First-principles data

- Ta5Fe4Co (P4/mmm): PBEsol N(E) within ~0.2 eV of E_F 0.832 states/eV per atom, spin polarisation near the Fermi level 47.52 %, maximum site-projected spin moment 1.165 μ_B
- MoPbO2 (P3m1): HSE06 N(E) within ~0.2 eV of E_F 0.366 states/eV per atom, mean Fermi velocity ⟨v_F⟩ 6.604 10⁵ m/s
- AgCuNiSn (Pmmm): r²SCAN+rVV10 N(E) within ~0.2 eV of E_F 0.406 states/eV per atom, mean Fermi velocity ⟨v_F⟩ 7.312 10⁵ m/s
- hexagonal vanadium diboride: PBEsol N(E) within ~0.2 eV of E_F 0.394 states/eV per atom, mean Fermi velocity ⟨v_F⟩ 5.038 10⁵ m/s, Voigt–Reuss–Hill shear modulus 255.5 GPa, Young's modulus (Voigt–Reuss–Hill average) 596.8 GPa, elastic modulus C11 710.8 GPa, elastic modulus C12 126.0 GPa; vs experiment: Young's modulus 510 GPa
- IrPd5Si3 (I-4m2): BEEF-vdW N(E) within ~0.2 eV of E_F 0.356 states/eV per atom
- CaCoNiGe2 (I-4m2), under biaxial strain of -1% in the (001) plane: HSEsol N(E) within ~0.2 eV of E_F 0.358 states/eV per atom, spin polarisation near the Fermi level 12.79 %, maximum site-projected spin moment 1.526 μ_B
- As2Ga2S3Te3 (R3m), under biaxial strain of -1% in the (0001) plane: rev-vdW-DF2 (remark: doubtful: the average over energy may be far from the value at the Fermi level itself, and can even change the other way) N(E) within ~0.2 eV of E_F 0.222 states/eV per atom
- Cr3Co (Pm-3n): LDA N(E) within ~0.2 eV of E_F 1.655 states/eV per atom, spin polarisation near the Fermi level -3.14 %, maximum site-projected spin moment 0.322 μ_B
- Lu4FeZn3 (P4/mmm), constrained to the Sc4FeZn3 lattice: HSE06 N(E) within ~0.2 eV of E_F 0.518 states/eV per atom
- PtPd2In (P4/mmm): optB88-vdW N(E) within ~0.2 eV of E_F 0.803 states/eV per atom, mean Fermi velocity ⟨v_F⟩ 3.657 10⁵ m/s, Voigt–Reuss–Hill shear modulus 42.51 GPa, Young's modulus (Voigt–Reuss–Hill average) 116.8 GPa, elastic modulus C11 187.0 GPa, elastic modulus C12 138.8 GPa
- Fe3Co (Immm), under biaxial strain of +4.5% in the (010) plane: r²SCAN N(E) within ~0.2 eV of E_F 0.377 states/eV per atom, mean Fermi velocity ⟨v_F⟩ 5.580 10⁵ m/s, spin polarisation near the Fermi level -28.73 %, maximum site-projected spin moment 2.968 μ_B, mean in-plane normal stress in the tension-positive convention 12.06 GPa
- WMn2Ge (P4/mmm), (001)-plane biaxial strain: +2.25%, cell clamped out of plane: HSE06 N(E) within ~0.2 eV of E_F 0.153 states/eV per atom, mean Fermi velocity ⟨v_F⟩ 5.652 10⁵ m/s
- CoNi5Si3 (Amm2): r²SCAN N(E) within ~0.2 eV of E_F 0.424 states/eV per atom
- VAu (P4/mmm): r²SCAN N(E) within ~0.2 eV of E_F 1.235 states/eV per atom, mean Fermi velocity ⟨v_F⟩ 3.447 10⁵ m/s, Voigt–Reuss–Hill shear modulus 57.28 GPa, Young's modulus (Voigt–Reuss–Hill average) 156.3 GPa, elastic modulus C11 255.6 GPa, elastic modulus C13 183.8 GPa
- LaAg2Ga2 (I4/mmm): r²SCAN N(E) within ~0.2 eV of E_F 0.498 states/eV per atom
- CoMgIn3 (Pm-3m): HSE06 N(E) within ~0.2 eV of E_F 0.362 states/eV per atom
- Mn2NiIn3 (P4/mmm): PBEsol N(E) within ~0.2 eV of E_F 0.642 states/eV per atom, spin polarisation near the Fermi level -18.33 %, maximum site-projected spin moment 3.104 μ_B
- TiAg2Al (P4/mmm): HISS N(E) within ~0.2 eV of E_F 0.340 states/eV per atom, spin polarisation near the Fermi level 2.38 %, Voigt–Reuss–Hill shear modulus 33.38 GPa, Young's modulus (Voigt–Reuss–Hill average) 89.90 GPa, elastic modulus C11 157.8 GPa, elastic modulus C12 46.55 GPa
- TiPdNi4 (F-43m): AM05 N(E) within ~0.2 eV of E_F 1.068 states/eV per atom
- Sc2Mn2Ga2C (C2/m), at 10 GPa: PBEsol N(E) within ~0.2 eV of E_F 0.548 states/eV per atom
- Ta5Al (Cmmm), +2.25% uniaxial strain along [010]: r²SCAN N(E) within ~0.2 eV of E_F 0.948 states/eV per atom, total energy per atom referenced to zero strain 4.755 meV/atom, uniaxial stress (+ tensile, − compressive) 3.978 GPa
- L21 MnCo2Al: r²SCAN N(E) within ~0.2 eV of E_F 0.568 states/eV per atom, mean Fermi velocity ⟨v_F⟩ 1.893 10⁵ m/s, spin polarisation near the Fermi level 30.94 %, Voigt–Reuss–Hill shear modulus 117.4 GPa, Young's modulus (Voigt–Reuss–Hill average) 293.4 GPa, elastic modulus C11 286.1 GPa
- Mn3B4 (Immm), -1% biaxial strain in the (010) plane: PBEsol N(E) within ~0.2 eV of E_F 0.618 states/eV per atom, spin polarisation near the Fermi level 17.40 %, maximum site-projected spin moment 1.573 μ_B, total energy per atom referenced to zero strain 2.657 meV/atom, mean in-plane normal stress in the tension-positive convention -5.621 GPa; vs experiment: unstrained Mn3B4 (Immm): ordered moment 0.44 μB (powder, for Mn, Mn at 4(g) site, neutron diffraction)
- ScRuZn5 (P4/mmm), +1.2% biaxial strain in the (001) plane: r²SCAN+D3(BJ)-ATM N(E) within ~0.2 eV of E_F 0.570 states/eV per atom, total energy per atom referenced to zero strain 0.966 meV/atom, mean in-plane normal stress in the tension-positive convention 0.840 GPa
- Zr4SiN5 (R-3m): optPBE-vdW N(E) within ~0.2 eV of E_F 0.370 states/eV per atom
- WZnAl2 (I-4m2): HSE06 N(E) within ~0.2 eV of E_F 0.074 states/eV per atom
- Ca2Pt2Al (Immm): LDA N(E) within ~0.2 eV of E_F 0.418 states/eV per atom
- RhCuAl4 (C2/m): LDA N(E) within ~0.2 eV of E_F 0.292 states/eV per atom
- NbRu2Al3 (P4/mmm): r²SCAN N(E) within ~0.2 eV of E_F 0.665 states/eV per atom, Voigt–Reuss–Hill shear modulus 107.5 GPa, Young's modulus (Voigt–Reuss–Hill average) 271.1 GPa, elastic modulus C11 337.0 GPa, elastic modulus C12 102.2 GPa, elastic modulus C13 139.1 GPa
- Hf3ZrBi2P2 (P3m1): r²SCAN+SOC N(E) within ~0.2 eV of E_F 0.228 states/eV per atom
- SrMg6Al2 (P4/mmm), +0.75% biaxial strain in the (001) plane: PBEsol N(E) within ~0.2 eV of E_F 0.394 states/eV per atom, total energy per atom referenced to zero strain 0.445 meV/atom, mean in-plane normal stress in the tension-positive convention 0.428 GPa
- RhRu7 (Fm-3m): revTPSS N(E) within ~0.2 eV of E_F 0.985 states/eV per atom